Calculated properties

crystal, space group, functional, mean electron effective mass [electron masses]
monoclinic InGeS3, C2/m, r²SCAN+rVV10, 0.34